Computed values

compound  symmetry  theory  result
CsK2Sn2Br7  Imm2  r²SCAN with spin–orbit coupling  valence-band spin-splitting energy 15 meV; spin splitting of the conduction band 43 meV
TiCaF$_{6}$  No. 12  r²SCAN with spin–orbit coupling  valence-band spin-splitting energy 0.00 meV; valence-band spin-splitting coefficient α 0.00 eV Å; spin splitting of the conduction band 0.00 meV; conduction-band spin-splitting coefficient α 0.00 eV Å